First-principles data

Y2HfNi9 (space group R-3m) by DFT-r2SCAN → Y-4d N(E_F) per eV per Y atom 0.36, Hf-5d N(E_F) per eV per Hf atom 0.59, Ni-3d N(E_F) per eV per Ni atom 0.84